DFT results

We ran r2SCAN+rVV10//rev-vdW-DF2 on WOCl$_{3}$ adspecies on the Si termination of tetragonal WSi$_{2}$(112) (remark: the same calculation in rev-vdW-DF2 missed its lab check; the surface itself rearranges; some starts fell apart, so it may be short-lived) and found that its adsorption energy (negative if bound) is -3.30 eV and its formation energy (against W(s), HCl(g), H2O(g) and H2(g)) is -3.50 eV.
We ran ωB97X-D3(BJ) on gaseous W(NH2)2⁻ (quartet, anion of: diamidotungsten) and found that its W-N distance (center to ligand) is 2.018 Å and its N-W-N angle is 178 degrees.